DFT results

compound	system	theory	remark	vacancy-mediated migration barrier into an adjacent Zr vacancy [eV]
Zn on Zr's site in amorphous ZrB2	mean over sites	RPBE on r2SCAN geometries	not checked against measurements; a learned potential made the glass; only 2 sites gave a value; sites were chosen for an easy hop of the host's atom	0.49
Au-for-Zr substitution in amorphous ZrB$_2$	arithmetic mean over sites	RPBE on r2SCAN geometries	not checked against measurements; a learned potential made the glass; some hops end in hardly any well; only 2 sites gave a value; sites were chosen for an easy hop of the host's atom	0.63